Calculated properties

PBE gives Ag2NiSn (space group Pm, #6) a volume of 17.5 Å³ per atom.

r2SCAN+D3(BJ) predicts that In3SbTe6 (space group R3m, #160) has a volume of 31.6 Å³ per atom.

PET-OMat-S (machine-learned potential) gives Sc2SbFeO6 (space group Cm, #8) a volume of 16.6 Å³ per atom.

PBE+D3(BJ) predicts that Mo3SnS4Se4 (space group Pmm2) has a volume of 19.9 Å³ per atom.

r2SCAN+D4 gives gadolinium bismuthide (space group Fm-3m, #225) a volume of 32.2 Å³ per atom.

PBE predicts that ScPb2SbO6 (space group P4/mmm, #123) (ε_biax = +3.6% in the (100) plane) has a volume of 14.4 Å³ per atom.

PBEsol gives aluminum niobate (space group I41/a, #88) (external pressure of 5 GPa) a volume of 9.4 Å³ per atom.

PBE+U gives K5Fe2MnO6 (space group I-42d, #122) a volume of 19.0 Å³ per atom.

PBEsol gives ordered Sn0.25Ge0.75O2 (space group Immm, #71) (uniaxial strain ∥ [010]: +0.8%) a volume of 10.2 Å³ per atom.

PBEsol predicts that BaPbZr2O6 (space group Pmm2) has a volume of 14.5 Å³ per atom.

r2SCAN+rVV10 predicts that ScInN2 (space group P4/mmm) (at 4.5 GPa) has a volume of 11.8 Å³ per atom.

optB88-vdW gives TaWSe2Te2 (space group P-6m2, #187) (uniaxial strain ∥ [1-100]: -1%) a volume of 24.8 Å³ per atom.